DFT results

Calculations on the reaction Rh(acac)(CO)2* → Rh(CO)2* + acac* on Rh(111) precovered with 11.4 Al per nm² (1.57 nm² cell, acac: acetylacetonate) with optB88-vdW//rev-vdW-DF2 (remark: the same calculation in rev-vdW-DF2 missed its lab check on clean surfaces' barriers; the layer has a lower arrangement that the search missed; the barrier may be far too high, as the path may not begin at the reactant's lowest pose; the surface itself rearranges; the layer rearranges into a higher form than its reference, and a lower one may exist; the search may have missed a lower arrangement of the layer) yield a transition-state energy referenced to the vapour-phase reactant of -3.84 eV.
Calculations on the reaction Ru(CH2CHCHCH2)(PhEt)* → Ru(cyclo[C(CH2CH2)CHCHCHCHCH])(CH2CHCHCH2)* + H* on Ru(10-15) precovered with 11.8 H per nm² (1.69 nm² cell, PhEt: ethylbenzene) with optB88-vdW//rev-vdW-DF2 (remark: the same calculation in rev-vdW-DF2 missed its lab check on clean surfaces' barriers) yield a transition-state energy referenced to the vapour-phase reactant of -1.59 eV.
Calculations on the reaction Co(EtCp)2* → Co(cyclo[C(CHCH3)CHCHCHCH])(EtCp)* + H* on Si-terminated CoSi2(111) precovered with 2.7 N(CH3)2 per nm² (A = 1.49 nm²) with RPBE//rev-vdW-DF2 yield a transition-state energy referenced to the vapour-phase reactant of 1.78 eV and a transition-state destabilization relative to the clean surface, both energies referenced to the gas (positive = less stable) of 0.75 eV.
Calculations on the reaction SiCl4* → SiCl3* + Cl* on Si-terminated tetragonal MoSi2(112) precovered with 1.8 C6H6 per nm² (1.65 nm² cell) with RPBE//rev-vdW-DF2 yield a transition-state energy referenced to the vapour-phase reactant of 1.37 eV.
With RPBE//rev-vdW-DF2, we obtain for SiH₂I₂(ads) → SiHI₂(ads) + H(ads) on TiSi₂(111) (C54 phase, Si termination, F precoverage 15.4 nm⁻²) (A = 1.36 nm²) (remark: the layer has a lower arrangement that the search missed; the surface itself rearranges; counts from the reactant's rearranged layer; the top may be too high, as its layer is in a higher form than the reactant's; may include a further rebuilding of the surface) a transition-state energy referenced to the vapour-phase reactant of 1.56 eV.
With rev-vdW-DF2, we obtain for the reaction Ir(CH2CHCHCH2)(Cp)* → Ir(Cp)* + CH2CHCHCH2* on Ir(111) precovered with 5.6 NH per nm² (A = 1.61 nm²) (remark: this method missed its lab check on clean surfaces' barriers; the layer has a lower arrangement that the search missed; counts from the reactant's rearranged layer; the top may be too high, as its layer is in a higher form than the reactant's; the search may have missed a lower arrangement of the layer; DFT didn't follow the whole path) a transition-state energy referenced to the vapour-phase reactant of 1.40 eV.
With rev-vdW-DF2, we obtain for the elementary step N₂H₄* → NH₂NH* + H* on I-covered Mo(321) with 6.3 preadsorbed I atoms per nm² (A = 1.11 nm²) (remark: this method missed its lab check on clean surfaces' barriers; the barrier may be too high, as the path starts above the reactants' lowest state; any barrier to entering the layer is left out) a transition-state energy referenced to the vapour-phase reactant of -0.78 eV.
With r2SCAN+rVV10//rev-vdW-DF2, we obtain for Ni(CH₂CHCH₂)₂* → Ni(CH₂CHCH₂)(CH₂CHCH)* + H* over Si-terminated NiSi₂(111) in the presence of 5.2 CH₂CHCH₂ per nm² (A = 1.15 nm²) (remark: the same calculation in rev-vdW-DF2 missed its lab check on clean surfaces' barriers; the layer has a lower arrangement that the search missed; the layer rearranges into a higher form than its reference, and a lower one may exist; the search may have missed a lower arrangement of the layer; any barrier to entering the layer is left out) a transition-state energy referenced to the vapour-phase reactant of 1.00 eV.
Calculations on the reaction Al(CH3)3* → Al(CH3)2* + CH3* on Al-terminated Al3Ti(110) precovered with 15.0 F per nm² (1.4 nm² cell) with RPBE//rev-vdW-DF2 (remark: the layer has a lower arrangement that the search missed; the saddle has no imaginary mode on a rigid slab; the surface itself rearranges; may include a further rebuilding of the surface; any barrier to entering the layer is left out; the saddle is mainly another motion than the bond's breaking) yield a transition-state energy referenced to the vapour-phase reactant of 0.70 eV.
Calculations on the reaction Ru(chd)(CO)3* → Ru(CO)3* + chd* on Al-terminated RuAl(100) precovered with 1.9 CH3CH(CH2)CH3 per nm² (1.61 nm² cell, chd: 1,3-cyclohexadiene) with rev-vdW-DF2 (remark: this method missed its lab check on clean surfaces' barriers; a lower path may have been missed; any barrier to entering the layer is left out; DFT didn't follow the whole path) yield a transition-state energy referenced to the vapour-phase reactant of -0.82 eV.
With r2SCAN+rVV10//rev-vdW-DF2, we obtain for the reaction Si3H8* → SiH3SiH2SiH2* + H* on Ru/Si-terminated CsCl-type RuSi(110) precovered with 2.1 tmm per nm² (0.97 nm² cell, tmm: trimethylenemethane) (remark: the same calculation in rev-vdW-DF2 missed its lab check on clean surfaces' barriers) a transition-state energy referenced to the vapour-phase reactant of -2.71 eV and a transition-state destabilization relative to the clean surface, both energies referenced to the gas (positive = less stable) of 0.74 eV.
Calculations on the reaction CoCp2* → Co(cyclo[CCHCHCHCH])(Cp)* + H* on Co/Si-terminated CoSi(100) precovered with 1.9 (Cp) per nm² (A = 1.56 nm²) with rev-vdW-DF2 (remark: this method missed its lab check on clean surfaces' barriers; any barrier to entering the layer is left out) yield a transition-state energy referenced to the vapour-phase reactant of -1.19 eV.